BEEF-vdW predicts that a (100) thin film of LaPdGaAl2 (approximately 9 Å in thickness, {100}-oriented in the parent tetragonal frame, silicon in place of the outermost aluminum) has a density of states within about 0.2 eV of the Fermi level of 0.541 states/eV per atom.
r2SCAN+SOC gives the (001) face of TiMoSi4 in C2/m (d_slab = 21.2 Å) a work function of 4.4 eV.
rev-vdW-DF2 gives a 2D sheet of WMoO6 in Pm (1 monolayer) a cleavage energy of 0.3 J/m2.
DFT-LDA predicts that a neutral Se vacancy (site 2 of 2) in Pb6S2Se3Te in P-1 (36-atom cell, from the pure elements) (remark: doubtful: it includes the strain energy of another functional's geometry) has a defect formation energy of 2.4 eV.
r²SCAN predicts that a neutral Rh interstitial in CsRhSe2 in P-3m1 (36-atom supercell) has a largest shift of a host atom of 0.742 Å.
MACE-MPA-0 (machine-learned potential) predicts that Cd-site Sc in CdAs2 in I4_122 (1 of 8 replaced) has a substitution energy of -1.2 eV.
WC predicts that the (001) face of MoCo2 in Cmcm (d_slab = 4.1 Å) (remark: doubtful: it includes the strain energy of another functional's geometry) has a surface energy of 3.0 J/m2.
r²SCAN gives neutral Ni on the Co site in Ru2CoNi2Al3 in R3m (32-atom simulation cell, with respect to the elemental phases) a defect formation energy of 0.0 eV.
r²SCAN predicts that Sc3NbO in R-3m has a density of states within about 0.4 eV of the Fermi level of 1.041 states/eV per atom.
rVV10+U predicts that a sheet of PuI3 in Cmcm (2 layers) (remark: doubtful) has a theoretical band gap of 0.0 eV.
r2SCAN+SOC gives the (110) face of La2RhSn4 in Amm2 (d_slab = 8.1 Å) a density of states within about 0.2 eV of the Fermi level of 0.631 states/eV per atom.
r²SCAN gives SnSi4 in I-4m2 a lattice constant a of 3.999 Å and a lattice constant c of 28.48 Å.
r²SCAN gives Ti-site Mo (site 3 of 3) in MgTi5N6 in C2/m (1 of 15 replaced) a substitution energy of 3.0 eV.
BEEF-vdW predicts that Fe6SnSi in P4/mmm has a density of states within about 0.4 eV of the Fermi level of 0.835 states/eV per atom, a spin polarisation near the Fermi level of -24.35 % and a largest spin moment on one atom of 2.613 μB.
GGA-PBEsol predicts that Mg2MoWSe8 in P2 has a volume of 23 Å³/atom.
r²SCAN gives S substituting for Br in LiBr in F-43m (1 in 27) a net spin moment of the cell of 1 μB and a largest spin moment on one atom of 0.614 μB.